First-principles data

GGA-PBEsol predicts that In$_3$GaAl$_2$N$_6$ (No. 8) (-2% axial strain in the [100] direction) has a longest distance from N to its first shell of neighbours of 2.175 Å and a mean transverse strain of 0.553 %.

GGA-PBEsol gives Ga$_5$Al$_3$N$_8$ (No. 8) (-0.75% axial strain in the [001] direction) a longest distance from N to its first shell of neighbours of 1.956 Å and a mean transverse strain of 0.185 %.

GGA-PBEsol gives Nb$_2$WCrN$_4$ (No. 38) (biaxially strained by +1% in the (001) plane) a longest distance from N to its first shell of neighbours of 2.204 Å and a strain normal to the (001) plane of -0.543 %.

GGA-PBEsol predicts that Ta$_3$Nb$_3$CN$_5$ (No. 8) (biaxially strained by +0.8% in the (001) plane) has a longest distance from N to its first shell of neighbours of 2.234 Å and a strain normal to the (001) plane of -0.528 %.

GGA-PBEsol predicts that Sn2Ge3SiN8 (Cm) (-1.2% uniaxial strain along [001]) has a longest distance from N to its first shell of neighbours of 2.125 Å and a mean transverse strain of 0.273 %.

GGA-PBEsol gives NbWCN (No. 25) a longest distance from N to its first shell of neighbours of 2.242 Å.

r²SCAN predicts that Ti$_3$N$_2$O$_3$ (No. 8) (biaxially strained by -1% in the (010) plane) has a longest distance from N to its first shell of neighbours of 2.093 Å and a strain normal to the (010) plane of 0.795 %.

GGA-PBEsol predicts that Ga$_5$N$_2$As$_3$ (No. 5) (biaxially strained by -3% in the (100) plane) has a longest distance from N to its first shell of neighbours of 2.020 Å and a strain normal to the (100) plane of 2.599 %.

DFT-LDA gives HfTaNb$_2$N$_4$ (No. 10) (P = 10 GPa) a longest distance from N to its first shell of neighbours of 2.195 Å and a change in volume of -2.703 %.

r²SCAN predicts that Hf$_3$ZrTi$_2$N$_6$ (No. 2) has a longest distance from N to its first shell of neighbours of 2.266 Å.

GGA-PBE gives GeSn$_2$N$_4$ (No. 11) (biaxially strained by +3% in the (001) plane) a longest distance from N to its first shell of neighbours of 2.087 Å and a strain normal to the (001) plane of -3.052 %.

GGA-PBEsol gives In2ScGa2AlN6 (Cm) (-0.5% uniaxial strain along [001]) a longest distance from N to its first shell of neighbours of 2.206 Å and a mean transverse strain of 0.157 %.

GGA-PBE gives Hf$_2$CN (No. 59) (biaxially strained by -0.8% in the (100) plane) a longest distance from N to its first shell of neighbours of 2.336 Å and a strain normal to the (100) plane of 0.413 %.

rVV10 predicts that Ga$_2$AlBN$_4$ (No. 8) (P = 3 GPa) has a longest distance from N to its first shell of neighbours of 1.824 Å and a change in volume of -9.539 %.

GGA-PBEsol predicts that LaY$_3$N$_4$ (No. 65) (biaxially strained by +1% in the (001) plane) has a longest distance from N to its first shell of neighbours of 2.548 Å and a strain normal to the (001) plane of -0.569 %.

GGA-PBEsol gives Ga$_3$AlB$_2$N$_6$ (No. 8) (P = 4 GPa) a longest distance from N to its first shell of neighbours of 2.036 Å and a change in volume of -1.726 %.